{"formula": "monoclinic ZrO2", "case": "iron-on-zirconium substitution (Fe_Zr), most stable geometry for each charge state", "xc": "HSE06 hybrid DFT", "remark": "the supercell may bias an open shell's anisotropy; not checked against measurements", "change in defect formation energy at -1.5% volumetric strain under hydrostatic deformation, charge state -1, Fermi level at the VBM [meV]": -36, "change in defect formation energy at +1.5% volumetric strain under hydrostatic deformation, charge state -1, Fermi level at the VBM [meV]": 50, "formation enthalpy change of the defect in charge state -1 with -2% equibiaxial strain in the (001) plane, Fermi energy at the valence-band edge [meV]": -62, "formation enthalpy change of the defect in charge state -1 with +2% equibiaxial strain in the (001) plane, Fermi energy at the valence-band edge [meV]": 62, "change in defect formation energy at -1% strain under uniaxial stress along [100], charge state -1, Fermi level at the VBM [meV]": 20, "change in defect formation energy at +1% strain under uniaxial stress along [100], charge state -1, Fermi level at the VBM [meV]": -17}
{"formula": "AlN", "case": "tantalum-on-aluminum substitution (Ta_Al), most stable geometry for each charge state", "xc": "HSE06 hybrid DFT", "remark": "not checked against measurements", "change in defect formation energy at -1.5% volumetric strain under hydrostatic deformation, charge state +2, Fermi level at the VBM [meV]": 129, "change in defect formation energy at +1.5% volumetric strain under hydrostatic deformation, charge state +2, Fermi level at the VBM [meV]": -124, "formation enthalpy change of the defect in charge state +2 with -2% equibiaxial strain in the (001) plane, Fermi energy at the valence-band edge [meV]": -1, "formation enthalpy change of the defect in charge state +2 with +2% equibiaxial strain in the (001) plane, Fermi energy at the valence-band edge [meV]": 0, "ΔE_form (-1% strain, uniaxial stress ∥ [100], q = +2, EF at VBM, most stable orientation) [meV]": -10, "ΔE_form (+1% strain, uniaxial stress ∥ [100], q = +2, EF at VBM, most stable orientation) [meV]": 4}
{"formula": "zircon-type HfSiO4", "case": "boron-vacancy pair (B_Si–V_O), most stable geometry for each charge state", "xc": "HSE06 hybrid DFT", "remark": "the supercell may bias an open shell's anisotropy; not checked against measurements", "change in defect formation energy at -1.5% volumetric strain under hydrostatic deformation, charge state 0 [meV]": -118, "change in defect formation energy at +1.5% volumetric strain under hydrostatic deformation, charge state 0 [meV]": 101, "ΔE_form (-2% biaxial strain, (001) plane, q = 0) [meV]": -186, "ΔE_form (+2% biaxial strain, (001) plane, q = 0) [meV]": 76, "formation enthalpy change of the defect in charge state 0 with uniaxial loading along [100] to -1% strain, preferred orientation [meV]": -48, "formation enthalpy change of the defect in charge state 0 with uniaxial loading along [100] to +1% strain, preferred orientation [meV]": 7}
{"formula": "rutile GeO2", "sg": "P42/mnm", "case": "As on Ge's site next to a vacancy of O, in its lowest form at each charge", "xc": "HSE06 hybrid DFT", "remark": "not checked against measurements", "change in defect formation energy at -1.5% volumetric strain under hydrostatic deformation, charge state +1, Fermi level at the VBM [meV]": 85, "change in defect formation energy at +1.5% volumetric strain under hydrostatic deformation, charge state +1, Fermi level at the VBM [meV]": -104, "formation enthalpy change of the defect in charge state +1 with -2% equibiaxial strain in the (001) plane, Fermi energy at the valence-band edge [meV]": 186, "formation enthalpy change of the defect in charge state +1 with +2% equibiaxial strain in the (001) plane, Fermi energy at the valence-band edge [meV]": -277, "change in defect formation energy at -1% strain under uniaxial stress along [100], charge state +1, Fermi level at the VBM [meV]": 23, "change in defect formation energy at +1% strain under uniaxial stress along [100], charge state +1, Fermi level at the VBM [meV]": -42}
{"formula": "InGaZnO4", "sg": "No. 10", "case": "phosphorus-on-oxygen substitution (P_O), cation-ordered structure, lowest-energy configuration for each charge state", "xc": "HSE06 hybrid DFT", "remark": "not checked against measurements", "change in defect formation energy at -1.5% volumetric strain under hydrostatic deformation, charge state -1, Fermi level at the VBM [meV]": 279, "change in defect formation energy at +1.5% volumetric strain under hydrostatic deformation, charge state -1, Fermi level at the VBM [meV]": -270, "formation enthalpy change of the defect in charge state -1 with -2% equibiaxial strain in the (001) plane, Fermi energy at the valence-band edge [meV]": 306, "formation enthalpy change of the defect in charge state -1 with +2% equibiaxial strain in the (001) plane, Fermi energy at the valence-band edge [meV]": -340, "change in defect formation energy at -1% strain under uniaxial stress along [100], charge state -1, Fermi level at the VBM [meV]": 48, "change in defect formation energy at +1% strain under uniaxial stress along [100], charge state -1, Fermi level at the VBM [meV]": -54}
{"formula": "baddeleyite-type HfO2", "case": "boron-on-hafnium substitution (B_Hf), most stable geometry for each charge state", "xc": "HSE06 hybrid DFT", "remark": "the supercell may bias an open shell's anisotropy; not checked against measurements", "change in defect formation energy at -1.5% volumetric strain under hydrostatic deformation, charge state 0 [meV]": 42, "change in defect formation energy at +1.5% volumetric strain under hydrostatic deformation, charge state 0 [meV]": -45, "ΔE_form (-2% biaxial strain, (001) plane, q = 0) [meV]": -81, "ΔE_form (+2% biaxial strain, (001) plane, q = 0) [meV]": -58, "ΔEf (q = 0) at -1% strain under uniaxial stress along [100] [meV]": 19, "ΔEf (q = 0) at +1% strain under uniaxial stress along [100] [meV]": -26}
{"formula": "sinoite (Si2N2O)", "case": "antisite nitrogen on the oxygen sublattice (N_O), most stable geometry for each charge state", "xc": "HSE06 hybrid DFT", "remark": "the supercell may bias an open shell's anisotropy; not checked against measurements", "change in defect formation energy at -1.5% volumetric strain under hydrostatic deformation, charge state +1, Fermi level at the VBM [meV]": 22, "change in defect formation energy at +1.5% volumetric strain under hydrostatic deformation, charge state +1, Fermi level at the VBM [meV]": -33, "formation enthalpy change of the defect in charge state +1 with -2% equibiaxial strain in the (001) plane, Fermi energy at the valence-band edge [meV]": 11, "formation enthalpy change of the defect in charge state +1 with +2% equibiaxial strain in the (001) plane, Fermi energy at the valence-band edge [meV]": -107, "change in defect formation energy at -1% strain under uniaxial stress along [100], charge state +1, Fermi level at the VBM [meV]": -14, "change in defect formation energy at +1% strain under uniaxial stress along [100], charge state +1, Fermi level at the VBM [meV]": 10}
{"formula": "4H-SiC", "case": "cobalt at an interstitial site (Co_i), most stable geometry for each charge state", "xc": "HSE06 hybrid DFT", "remark": "not checked against measurements", "change in defect formation energy at -1.5% volumetric strain under hydrostatic deformation, charge state -1, Fermi level at the VBM [meV]": 171, "change in defect formation energy at +1.5% volumetric strain under hydrostatic deformation, charge state -1, Fermi level at the VBM [meV]": -162, "formation enthalpy change of the defect in charge state -1 with -2% equibiaxial strain in the (001) plane, Fermi energy at the valence-band edge [meV]": 318, "formation enthalpy change of the defect in charge state -1 with +2% equibiaxial strain in the (001) plane, Fermi energy at the valence-band edge [meV]": -476, "change in defect formation energy at -1% strain under uniaxial stress along [100], charge state -1, Fermi level at the VBM [meV]": 9, "change in defect formation energy at +1% strain under uniaxial stress along [100], charge state -1, Fermi level at the VBM [meV]": -115}
{"formula": "A-La2O3", "case": "nitrogen-vacancy pair (N_O–V_La), most stable geometry for each charge state", "xc": "HSE06 hybrid DFT", "remark": "not checked against measurements", "change in defect formation energy at -1.5% volumetric strain under hydrostatic deformation, charge state +2, Fermi level at the VBM [meV]": 90, "change in defect formation energy at +1.5% volumetric strain under hydrostatic deformation, charge state +2, Fermi level at the VBM [meV]": -123, "formation enthalpy change of the defect in charge state +2 with -2% equibiaxial strain in the (001) plane, Fermi energy at the valence-band edge [meV]": -96, "formation enthalpy change of the defect in charge state +2 with +2% equibiaxial strain in the (001) plane, Fermi energy at the valence-band edge [meV]": 39, "ΔE_form (-1% strain, uniaxial stress ∥ [100], q = +2, EF at VBM, most stable orientation) [meV]": 54, "ΔE_form (+1% strain, uniaxial stress ∥ [100], q = +2, EF at VBM, most stable orientation) [meV]": 23}
{"formula": "L12 Al3Sc", "sg": "Pm-3m", "case": "Hf on Al's site", "xc": "DFT (PBEsol)", "remark": "not checked against measurements", "ΔEf at a hydrostatic volume change ΔV/V0 = -1.5% [meV]": 99, "ΔEf at a hydrostatic volume change ΔV/V0 = +1.5% [meV]": -96, "ΔEf at -2% biaxial strain in the (001) plane, lowest-energy defect orientation [meV]": 136, "ΔEf at +2% biaxial strain in the (001) plane, lowest-energy defect orientation [meV]": -243, "formation energy at -1% strain under [100] uniaxial stress relative to the unstrained crystal, energetically most favourable orientation [meV]": 27, "formation energy at +1% strain under [100] uniaxial stress relative to the unstrained crystal, energetically most favourable orientation [meV]": -66}
{"formula": "InP", "case": "hydrogen-hydrogen pair (H_i–H_i), most stable geometry for each charge state", "xc": "HSE06 hybrid DFT", "remark": "the pair may not be bound", "change in defect formation energy at -1.5% volumetric strain under hydrostatic deformation, charge state +2, Fermi level at the VBM [meV]": 192, "change in defect formation energy at +1.5% volumetric strain under hydrostatic deformation, charge state +2, Fermi level at the VBM [meV]": -189, "strain-induced change in formation energy of the defect in charge state +2 with the Fermi level at the valence band maximum, most favourable orientation, (001) biaxial strain of -2% [meV]": 312, "strain-induced change in formation energy of the defect in charge state +2 with the Fermi level at the valence band maximum, most favourable orientation, (001) biaxial strain of +2% [meV]": -25, "ΔE_form (-1% strain, uniaxial stress ∥ [110], q = +2, EF at VBM, most stable orientation) [meV]": 140, "ΔE_form (+1% strain, uniaxial stress ∥ [110], q = +2, EF at VBM, most stable orientation) [meV]": -29}
{"formula": "zincblende SiGe", "case": "copper-on-silicon substitution (Cu_Si), ordered alloy, lowest-energy configuration for each charge state", "xc": "HSE06 hybrid DFT", "remark": "not checked against measurements", "change in defect formation energy at -1.5% volumetric strain under hydrostatic deformation, charge state -2, Fermi level at the VBM [meV]": -3, "change in defect formation energy at +1.5% volumetric strain under hydrostatic deformation, charge state -2, Fermi level at the VBM [meV]": -1, "strain-induced change in formation energy of the defect in charge state -2 with the Fermi level at the valence band maximum, most favourable orientation, (001) biaxial strain of -2% [meV]": -299, "strain-induced change in formation energy of the defect in charge state -2 with the Fermi level at the valence band maximum, most favourable orientation, (001) biaxial strain of +2% [meV]": -499, "ΔE_form (+1% strain, uniaxial stress ∥ [110], q = -2, EF at VBM, most stable orientation) [meV]": -119}
{"formula": "cubic diamond (C)", "case": "substitutional sodium (Na_C), most stable geometry for each charge state", "xc": "HSE06 hybrid DFT", "remark": "the spin is unsure; a doubtful electronic state", "change in defect formation energy at -1.5% volumetric strain under hydrostatic deformation, charge state +1, Fermi level at the VBM [meV]": 462, "change in defect formation energy at +1.5% volumetric strain under hydrostatic deformation, charge state +1, Fermi level at the VBM [meV]": -456, "strain-induced change in formation energy of the defect in charge state +1 with the Fermi level at the valence band maximum, most favourable orientation, (001) biaxial strain of -2% [meV]": 1149, "strain-induced change in formation energy of the defect in charge state +1 with the Fermi level at the valence band maximum, most favourable orientation, (001) biaxial strain of +2% [meV]": -846, "ΔE_form (-1% strain, uniaxial stress ∥ [110], q = +1, EF at VBM, most stable orientation) [meV]": 296, "ΔE_form (+1% strain, uniaxial stress ∥ [110], q = +1, EF at VBM, most stable orientation) [meV]": -214}
{"formula": "alpha-Al2O3", "sg": "R-3c", "case": "Cl on O's site next to a vacancy of O, in its lowest form at each charge", "xc": "HSE06 hybrid DFT", "remark": "the pair may not be bound; the supercell may bias an open shell's anisotropy; not checked against measurements", "change in defect formation energy at -1.5% volumetric strain under hydrostatic deformation, charge state +2, Fermi level at the VBM [meV]": 323, "change in defect formation energy at +1.5% volumetric strain under hydrostatic deformation, charge state +2, Fermi level at the VBM [meV]": -322, "formation enthalpy change of the defect in charge state +2 with -2% equibiaxial strain in the (001) plane, Fermi energy at the valence-band edge [meV]": 800, "formation enthalpy change of the defect in charge state +2 with +2% equibiaxial strain in the (001) plane, Fermi energy at the valence-band edge [meV]": -410, "ΔE_form (-1% strain, uniaxial stress ∥ [100], q = +2, EF at VBM, most stable orientation) [meV]": 108, "ΔE_form (+1% strain, uniaxial stress ∥ [100], q = +2, EF at VBM, most stable orientation) [meV]": -125}
{"formula": "beta-Ga2O3", "sg": "No. 12", "case": "tantalum-on-gallium substitution (Ta_Ga), most stable geometry for each charge state", "xc": "HSE06 hybrid DFT", "remark": "the supercell may bias an open shell's anisotropy; not checked against measurements", "change in defect formation energy at -1.5% volumetric strain under hydrostatic deformation, charge state +1, Fermi level at the VBM [meV]": 111, "change in defect formation energy at +1.5% volumetric strain under hydrostatic deformation, charge state +1, Fermi level at the VBM [meV]": -108, "formation enthalpy change of the defect in charge state +1 with -2% equibiaxial strain in the (001) plane, Fermi energy at the valence-band edge [meV]": 242, "formation enthalpy change of the defect in charge state +1 with +2% equibiaxial strain in the (001) plane, Fermi energy at the valence-band edge [meV]": -163, "change in defect formation energy at -1% strain under uniaxial stress along [100], charge state +1, Fermi level at the VBM [meV]": 2, "change in defect formation energy at +1% strain under uniaxial stress along [100], charge state +1, Fermi level at the VBM [meV]": -1}
{"formula": "GaAs", "case": "arsenic-oxygen pair (As_Ga–O_As), most stable geometry for each charge state", "xc": "HSE06 hybrid DFT", "change in defect formation energy at -1.5% volumetric strain under hydrostatic deformation, charge state -1, Fermi level at the VBM [meV]": -103, "strain-induced change in formation energy of the defect in charge state -1 with the Fermi level at the valence band maximum, most favourable orientation, (001) biaxial strain of -2% [meV]": -506, "ΔE_form (-1% strain, uniaxial stress ∥ [110], q = -1, EF at VBM, most stable orientation) [meV]": -209, "ΔE_form (+1% strain, uniaxial stress ∥ [110], q = -1, EF at VBM, most stable orientation) [meV]": -66}
{"formula": "BN", "sg": "No. 216", "case": "carbon-vacancy pair (C_N–V_B), most stable geometry for each charge state", "xc": "HSE06 hybrid DFT", "remark": "not checked against measurements", "change in defect formation energy at -1.5% volumetric strain under hydrostatic deformation, charge state -1, Fermi level at the VBM [meV]": 92, "change in defect formation energy at +1.5% volumetric strain under hydrostatic deformation, charge state -1, Fermi level at the VBM [meV]": -104, "strain-induced change in formation energy of the defect in charge state -1 with the Fermi level at the valence band maximum, most favourable orientation, (001) biaxial strain of +2% [meV]": -530, "ΔE_form (-1% strain, uniaxial stress ∥ [110], q = -1, EF at VBM, most stable orientation) [meV]": -69, "ΔE_form (+1% strain, uniaxial stress ∥ [110], q = -1, EF at VBM, most stable orientation) [meV]": -192}
{"formula": "β-Si3N4", "sg": "No. 176", "case": "silicon-oxygen pair (Si_N–O_i), most stable geometry for each charge state", "xc": "HSE06 hybrid DFT", "remark": "not checked against measurements", "change in defect formation energy at -1.5% volumetric strain under hydrostatic deformation, charge state -1, Fermi level at the VBM [meV]": 386, "change in defect formation energy at +1.5% volumetric strain under hydrostatic deformation, charge state -1, Fermi level at the VBM [meV]": -386, "formation enthalpy change of the defect in charge state -1 with -2% equibiaxial strain in the (001) plane, Fermi energy at the valence-band edge [meV]": 576, "formation enthalpy change of the defect in charge state -1 with +2% equibiaxial strain in the (001) plane, Fermi energy at the valence-band edge [meV]": -596, "ΔE_form (-1% strain, uniaxial stress ∥ [100], q = -1, EF at VBM, most stable orientation) [meV]": 66, "ΔE_form (+1% strain, uniaxial stress ∥ [100], q = -1, EF at VBM, most stable orientation) [meV]": -105}
{"formula": "Si", "case": "niobium at an interstitial site (Nb_i), most stable geometry for each charge state", "xc": "HSE06 hybrid DFT", "change in defect formation energy at -1.5% volumetric strain under hydrostatic deformation, charge state -1, Fermi level at the VBM [meV]": 43, "change in defect formation energy at +1.5% volumetric strain under hydrostatic deformation, charge state -1, Fermi level at the VBM [meV]": -40, "strain-induced change in formation energy of the defect in charge state -1 with the Fermi level at the valence band maximum, most favourable orientation, (001) biaxial strain of -2% [meV]": -22, "ΔE_form (-1% strain, uniaxial stress ∥ [110], q = -1, EF at VBM, most stable orientation) [meV]": -62, "ΔE_form (+1% strain, uniaxial stress ∥ [110], q = -1, EF at VBM, most stable orientation) [meV]": -60}
{"formula": "fluorite-type CoSi2", "sg": "Fm-3m", "case": "Ru on Co's site", "xc": "DFT (PBEsol)", "remark": "not checked against measurements", "ΔEf at a hydrostatic volume change ΔV/V0 = -1.5% [meV]": 131, "ΔEf at a hydrostatic volume change ΔV/V0 = +1.5% [meV]": -124, "change in defect formation energy at -2% biaxial strain in the (001) plane [meV]": 105, "change in defect formation energy at +2% biaxial strain in the (001) plane [meV]": -152, "strain-induced shift in formation energy, uniaxial stress along [100], ε = -1% [meV]": 18, "strain-induced shift in formation energy, uniaxial stress along [100], ε = +1% [meV]": -23}
{"formula": "cubic BAs", "sg": "F-43m", "case": "Si on As's site, in its lowest form at each charge", "xc": "HSE06 hybrid DFT", "remark": "not checked against measurements", "change in defect formation energy at -1.5% volumetric strain under hydrostatic deformation, charge state -1, Fermi level at the VBM [meV]": -29, "change in defect formation energy at +1.5% volumetric strain under hydrostatic deformation, charge state -1, Fermi level at the VBM [meV]": 27, "formation enthalpy change of the defect in charge state -1 with -2% equibiaxial strain in the (001) plane, Fermi energy at the valence-band edge [meV]": -171, "formation enthalpy change of the defect in charge state -1 with +2% equibiaxial strain in the (001) plane, Fermi energy at the valence-band edge [meV]": -142, "change in defect formation energy at -1% strain under uniaxial stress along [110], charge state -1, Fermi level at the VBM [meV]": -85, "change in defect formation energy at +1% strain under uniaxial stress along [110], charge state -1, Fermi level at the VBM [meV]": -35}
{"formula": "GaN", "case": "rhodium-on-gallium substitution (Rh_Ga), most stable geometry for each charge state", "xc": "HSE06 hybrid DFT", "remark": "not checked against measurements", "change in defect formation energy at -1.5% volumetric strain under hydrostatic deformation, charge state -1, Fermi level at the VBM [meV]": 118, "change in defect formation energy at +1.5% volumetric strain under hydrostatic deformation, charge state -1, Fermi level at the VBM [meV]": -116, "formation enthalpy change of the defect in charge state -1 with -2% equibiaxial strain in the (001) plane, Fermi energy at the valence-band edge [meV]": 147, "formation enthalpy change of the defect in charge state -1 with +2% equibiaxial strain in the (001) plane, Fermi energy at the valence-band edge [meV]": -321, "ΔE_form (-1% strain, uniaxial stress ∥ [100], q = -1, EF at VBM, most stable orientation) [meV]": -11, "ΔE_form (+1% strain, uniaxial stress ∥ [100], q = -1, EF at VBM, most stable orientation) [meV]": -67}
{"formula": "Ru", "case": "substitutional hafnium (Hf_Ru)", "xc": "DFT (PBEsol)", "remark": "this method missed its lab check", "ΔEf at a hydrostatic volume change ΔV/V0 = -1.5% [meV]": 196, "ΔEf at a hydrostatic volume change ΔV/V0 = +1.5% [meV]": -193, "change in defect formation energy at -2% biaxial strain in the (001) plane [meV]": 310, "change in defect formation energy at +2% biaxial strain in the (001) plane [meV]": -296, "strain-induced shift in formation energy, uniaxial stress along [100], ε = -1% [meV]": 54, "strain-induced shift in formation energy, uniaxial stress along [100], ε = +1% [meV]": -56}
{"formula": "Pt", "case": "substitutional nickel (Ni_Pt)", "xc": "DFT (PBEsol)", "remark": "this method missed its lab check", "ΔEf at a hydrostatic volume change ΔV/V0 = -1.5% [meV]": -108, "ΔEf at a hydrostatic volume change ΔV/V0 = +1.5% [meV]": 99, "change in defect formation energy at -2% biaxial strain in the (111) plane [meV]": -121, "change in defect formation energy at +2% biaxial strain in the (111) plane [meV]": 99, "strain-induced shift in formation energy, uniaxial stress along [100], ε = -1% [meV]": -13, "strain-induced shift in formation energy, uniaxial stress along [100], ε = +1% [meV]": 11}